Calculated properties

Crystal; Case; Theory; Remark; Minimum non-bonding separation of adsorbate Zn from surface Cl [Å]
ZnEt2 adsorbed on Ge(100)-(2×1), with one Cl on each dimer atom; associative (non-dissociative) adsorption at 0.78 nm⁻²; r2SCAN+rVV10; at best metastable, as a reacted form is lower in r2SCAN+rVV10; 3.15